Simulation summary

r2SCAN+U run on NaNiF3 (space group Cmcm) finished: ∂E_g/∂p = 1.2 meV/GPa, calculated band gap volume deformation potential = -0.09 eV, calculated volume deformation potential of the minimum direct band gap = -0.35 eV, d ln M/d ln V = 0.00, bulk modulus (K) = 75.7 GPa